Crystal  Symmetry  Method  B_0 [GPa]
Cu2InGaSe4  I-4  SOGGA  26